[r2SCAN] ordered In0.5Al0.5As0.75Sb0.25 (space group R3m), at the lattice parameters of In2Al2P3Sb: average nearest-neighbor distance = 2.489 angstrom, mean bond length between the As site and its 4 nearest neighbours = 2.503 angstrom
[r2SCAN] Ba2SnSb2 (space group Immm), at the lattice parameters of Ba2SnBi2: average nearest-neighbor distance = 3.356 angstrom, mean bond length between the Sb site and its 9 nearest neighbours = 3.529 angstrom